According to mBEEF, RaRbF$_6$ (Pm$\bar{3}$) (remark: doubtful: it includes the strain energy of another functional's geometry) has a ΔE$_f$ of -2.1 eV atom⁻¹.
At the DFT (PBEsol) level, AlV$_2$O (P6$_3$/mmc) shows a ΔE$_f$ of -1.1 eV atom⁻¹.
According to SevenNet-l3i5 (machine-learned potential), Ag$_5$Pt (Cmmm) has a ΔE$_f$ of 0.0 eV atom⁻¹.
At the rev-vdW-DF2 level, CaRh2O6 (P-31m) shows a ΔE$_f$ of -1.4 eV atom⁻¹.
At the DFT (PBEsol) level, Al$_2$ZnTe$_4$ (P4/nbm) shows a ΔE$_f$ of -0.1 eV atom⁻¹.
According to DFT (PBEsol), LaSH (P$\bar{6}$m2) has a ΔE$_f$ of -1.6 eV atom⁻¹.
At the RPA@r2SCAN level, NbTiN$_2$ (Pmm2) shows a ΔE$_f$ of -1.3 eV atom⁻¹.
According to HSE06 hybrid DFT, TiFeNiAl (F-43m) (remark: doubtful: it includes the strain energy of another functional's geometry) has a ΔE$_f$ of -0.4 eV atom⁻¹.